{"formula": "monoclinic CaSb2O4", "sg": "C2/m", "xc": "DFT (PBEsol)", "formation enthalpy [eV/atom]": -1.87}